## (101)-oriented alpha-cristobalite SiO2 with 4.9 Q3 Si-OH surface sites per nm², band of the O-H stretch of hydrogen-bonded OH bonded to Hf and Si (one mode per cell) at the reacting site before the step O-HfCl3* + glycol → O-HfCl2(OCH2CH2OH)* + HCl (earlier: HfCl4 binds at O-H and loses Cl as HCl), cell covering 1.6 square nanometres
rev-vdW-DF2 results
remark: such values missed their lab check in r2SCAN+rVV10
harmonic vibrational frequency: 3392 cm-1

## ScAl (space group Pm-3m), free-standing 1.07 nm thick (111) film, 11 atomic layers, both faces Al-terminated
PBEsol on rescaled r2SCAN geometries results
remark: not checked against measurements
formation energy per atom relative to the bulk compound at 0 K (chemical potential of excess atoms taken from aluminum metal): 0.362 eV per atom
E_excess/A_nominal at 0 K (surplus atoms vs. metallic Al): 1.64 J/m2